DFT results

According to PBEsol, scandium impurity at the CSL Σ5 (210)[001] symmetric tilt boundary in fcc rhodium (1 solute atom per 0.81 nm²) (remark: the same calculation in r2SCAN missed its lab check) has an energy change on moving the solute from a substitutional site in bulk Rh to the most stable segregation site of -0.63 eV. According to PBEsol, interfacial S in the Rh(111)/N-TiN(111) coincidence interface (N-terminated TiN) (area per solute 1.00 nm², supercell with 16:13 surface cells, rotation angle 13.9°, in-plane strains in TiN of -0.4% and -0.4%) (remark: not checked against measurements; an idealized interface, with no sites tried inside the TiN) has an energy change on moving the solute from a substitutional site in bulk Rh to the most stable segregation site of -0.96 eV.